DFT results

orthorhombic Dy2CrSbO7 in Imma was studied in r2SCAN+U, where its volume equals 12.0 Å³/atom.

Within PBE, NaLiBe2F6 in C2/c is found to have a volume of 10.5 Å³/atom.